Simulation summary

DFT (r2SCAN) predicts that In3RhSn2Y3 in P-62m, #189 (remark: metallic, and in good metals electrons carry most of the heat) has a K/μ of 1.58, a longitudinal elastic wave velocity (vl) of 4.44 km/s, a vt of 2.60 km/s, a mean sound velocity vm of 2.88 km/s, a characteristic Debye temperature Θ of 297 K and a minimum lattice contribution to the thermal conductivity of 0.64 W m-1 K-1.
DFT (r2SCAN) predicts that Ti4CNS2 in P-3m1 (remark: metallic, and in good metals electrons carry most of the heat) has a K/μ of 1.43, a longitudinal elastic wave velocity (vl) of 8.79 km/s, a vt of 5.29 km/s, a mean sound velocity vm of 5.85 km/s, a characteristic Debye temperature Θ of 755 K and a minimum lattice contribution to the thermal conductivity of 2.0 W m-1 K-1.
DFT (r2SCAN) predicts that AlSe8Zr4 in F-43m, #216 (remark: metallic, and in good metals electrons carry most of the heat) has a K/μ of 2.24, a longitudinal elastic wave velocity (vl) of 4.27 km/s, a vt of 2.26 km/s, a mean sound velocity vm of 2.53 km/s, a characteristic Debye temperature Θ of 259 K and a minimum lattice contribution to the thermal conductivity of 0.58 W m-1 K-1.
DFT (r2SCAN) predicts that Al2FeIr in Fm-3m, #225 (remark: metallic, and in good metals electrons carry most of the heat) has a K/μ of 1.72, a longitudinal elastic wave velocity (vl) of 5.79 km/s, a vt of 3.31 km/s, a mean sound velocity vm of 3.68 km/s, a characteristic Debye temperature Θ of 469 K and a minimum lattice contribution to the thermal conductivity of 1.3 W m-1 K-1.
DFT (r2SCAN) gives copper diphosphide in P2_1/c, #14 a K/μ of 1.69, a longitudinal elastic wave velocity (vl) of 6.39 km/s, a vt of 3.68 km/s, a mean sound velocity vm of 4.08 km/s, a characteristic Debye temperature Θ of 482 K and a minimum lattice contribution to the thermal conductivity of 1.2 W m-1 K-1.
DFT (r2SCAN) gives Ag3AlCa4 in Pmm2, #25 (remark: metallic, and in good metals electrons carry most of the heat) a K/μ of 2.56, a longitudinal elastic wave velocity (vl) of 3.77 km/s, a vt of 1.91 km/s, a mean sound velocity vm of 2.14 km/s, a characteristic Debye temperature Θ of 212 K and a minimum lattice contribution to the thermal conductivity of 0.47 W m-1 K-1.
DFT (r2SCAN) predicts that hcp erbium (remark: metallic, and in good metals electrons carry most of the heat) has a K/μ of 1.39, a longitudinal elastic wave velocity (vl) of 3.12 km/s, a vt of 1.89 km/s, a mean sound velocity vm of 2.09 km/s, a characteristic Debye temperature Θ of 198 K and a minimum lattice contribution to the thermal conductivity of 0.39 W m-1 K-1. As measured, it has a longitudinal speed of sound of 3100 m/s (hexagonal close-packed), a transverse speed of sound of 1810 m/s and a Debye temperature of 165 K (calorimetric, fit at T near theta/2).
DFT (r2SCAN) gives Au2In3PtSc3 in P-62m, #189 (remark: metallic, and in good metals electrons carry most of the heat) a K/μ of 2.34, a longitudinal elastic wave velocity (vl) of 4.15 km/s, a vt of 2.17 km/s, a mean sound velocity vm of 2.42 km/s, a characteristic Debye temperature Θ of 266 K and a minimum lattice contribution to the thermal conductivity of 0.64 W m-1 K-1.
DFT (r2SCAN) predicts that InScSr in P4/nmm, #129 (remark: metallic, and in good metals electrons carry most of the heat) has a K/μ of 1.69, a longitudinal elastic wave velocity (vl) of 3.93 km/s, a vt of 2.26 km/s, a mean sound velocity vm of 2.51 km/s, a characteristic Debye temperature Θ of 234 K and a minimum lattice contribution to the thermal conductivity of 0.46 W m-1 K-1.
DFT (r2SCAN) predicts that Ga4ScY in Immm, #71 (remark: metallic, and in good metals electrons carry most of the heat) has a K/μ of 1.44, a longitudinal elastic wave velocity (vl) of 5.23 km/s, a vt of 3.14 km/s, a mean sound velocity vm of 3.47 km/s, a characteristic Debye temperature Θ of 383 K and a minimum lattice contribution to the thermal conductivity of 0.88 W m-1 K-1.
DFT (r2SCAN) gives FeSSe in Pmn2_1, #31 a K/μ of 1.19, a longitudinal elastic wave velocity (vl) of 6.88 km/s, a vt of 4.33 km/s, a mean sound velocity vm of 4.76 km/s, a characteristic Debye temperature Θ of 576 K and a minimum lattice contribution to the thermal conductivity of 1.4 W m-1 K-1.
r2SCAN+rVV10 gives SnSO4 in P-1 a K/μ of 1.94, a longitudinal elastic wave velocity (vl) of 3.37 km/s, a vt of 1.87 km/s, a mean sound velocity vm of 2.08 km/s, a characteristic Debye temperature Θ of 255 K and a minimum lattice contribution to the thermal conductivity of 0.67 W m-1 K-1.
DFT (r2SCAN) gives Hf3ZrAg2 in P4mm (remark: metallic, and in good metals electrons carry most of the heat) a K/μ of 2.19, a longitudinal elastic wave velocity (vl) of 4.08 km/s, a vt of 2.17 km/s, a mean sound velocity vm of 2.43 km/s, a characteristic Debye temperature Θ of 263 K and a minimum lattice contribution to the thermal conductivity of 0.62 W m-1 K-1.
DFT (r2SCAN) predicts that Cs2C3HO3N3·2H2O in Imm2, #44 has a K/μ of 2.57, a longitudinal elastic wave velocity (vl) of 3.43 km/s, a vt of 1.74 km/s, a mean sound velocity vm of 1.95 km/s, a characteristic Debye temperature Θ of 243 K and a minimum lattice contribution to the thermal conductivity of 0.68 W m-1 K-1.
DFT (r2SCAN) predicts that Au2MgPd5 in I4/mmm, #139 (remark: metallic, and in good metals electrons carry most of the heat) has a K/μ of 3.09, a longitudinal elastic wave velocity (vl) of 4.27 km/s, a vt of 2.03 km/s, a mean sound velocity vm of 2.28 km/s, a characteristic Debye temperature Θ of 272 K and a minimum lattice contribution to the thermal conductivity of 0.74 W m-1 K-1.
r2SCAN+rVV10 gives Ba3Ga2Sb4 in C2/c, #15 a K/μ of 2.18, a longitudinal elastic wave velocity (vl) of 3.24 km/s, a vt of 1.73 km/s, a mean sound velocity vm of 1.93 km/s, a characteristic Debye temperature Θ of 175 K and a minimum lattice contribution to the thermal conductivity of 0.34 W m-1 K-1.
DFT (r2SCAN) gives MnTi2V3 in R-3m, #166 (remark: metallic, and in good metals electrons carry most of the heat) a K/μ of 3.23, a longitudinal elastic wave velocity (vl) of 6.51 km/s, a vt of 3.05 km/s, a mean sound velocity vm of 3.43 km/s, a characteristic Debye temperature Θ of 422 K and a minimum lattice contribution to the thermal conductivity of 1.2 W m-1 K-1.
DFT (r2SCAN) predicts that lithium peroxide in C2/m, #12 has a K/μ of 1.91, a longitudinal elastic wave velocity (vl) of 7.55 km/s, a vt of 4.19 km/s, a mean sound velocity vm of 4.67 km/s, a characteristic Debye temperature Θ of 674 K and a minimum lattice contribution to the thermal conductivity of 2.1 W m-1 K-1.
r2SCAN+rVV10 predicts that CI2Lu2 in P-3m1, #164 has a K/μ of 1.61, a longitudinal elastic wave velocity (vl) of 3.07 km/s, a vt of 1.79 km/s, a mean sound velocity vm of 1.99 km/s, a characteristic Debye temperature Θ of 202 K and a minimum lattice contribution to the thermal conductivity of 0.43 W m-1 K-1.
DFT (r2SCAN) gives RuMo2S4 in P-1 a K/μ of 1.49, a longitudinal elastic wave velocity (vl) of 4.45 km/s, a vt of 2.65 km/s, a mean sound velocity vm of 2.94 km/s, a characteristic Debye temperature Θ of 324 K and a minimum lattice contribution to the thermal conductivity of 0.75 W m-1 K-1.
DFT (r2SCAN) predicts that tricobalt boride in Cmcm, #63 (remark: metallic, and in good metals electrons carry most of the heat) has a K/μ of 2.27, a longitudinal elastic wave velocity (vl) of 6.76 km/s, a vt of 3.56 km/s, a mean sound velocity vm of 3.98 km/s, a characteristic Debye temperature Θ of 566 K and a minimum lattice contribution to the thermal conductivity of 1.8 W m-1 K-1. In experiments on Co3B (Pnma), the Debye temperature is 345 K (calorimetric, low-temperature specific heat).
r2SCAN+rVV10 predicts that ordered LaSb0.5As0.5 in R-3m, #166 (remark: metallic, and in good metals electrons carry most of the heat) has a K/μ of 1.67, a longitudinal elastic wave velocity (vl) of 4.32 km/s, a vt of 2.49 km/s, a mean sound velocity vm of 2.76 km/s, a characteristic Debye temperature Θ of 259 K and a minimum lattice contribution to the thermal conductivity of 0.51 W m-1 K-1.
DFT (r2SCAN) gives Au2Pd7 in P-31m, #162 (remark: metallic, and in good metals electrons carry most of the heat) a K/μ of 3.55, a longitudinal elastic wave velocity (vl) of 4.24 km/s, a vt of 1.92 km/s, a mean sound velocity vm of 2.16 km/s, a characteristic Debye temperature Θ of 258 K and a minimum lattice contribution to the thermal conductivity of 0.72 W m-1 K-1.
r2SCAN+rVV10 gives C22H44N2O4 in P-1, #2 a K/μ of 2.36, a longitudinal elastic wave velocity (vl) of 4.36 km/s, a vt of 2.27 km/s, a mean sound velocity vm of 2.54 km/s, a characteristic Debye temperature Θ of 385 K and a minimum lattice contribution to the thermal conductivity of 1.3 W m-1 K-1.